With r2SCAN, we obtain for LuGaF6 (space group P42/mcm) a mass per unit volume of 6.51 g/cm^3, an E_compound − E_competing phases of 60 meV/atom and an E_coh per atom of 5.14 eV/atom.